1. GaRbCs2O3 [No. 12]: r2SCAN energy offset between the first and second valence bands 0.02 eV
2. LaRb3Sb2O8 [No. 164]: r2SCAN energy offset between the first and second valence bands 0.00 eV
3. Ta2Cs4S11 [No. 29]: r²SCAN+rVV10 energy offset between the first and second valence bands 0.00 eV
4. Bi2Te2Se [P21/m]: r²SCAN+rVV10 energy offset between the first and second valence bands 0.06 eV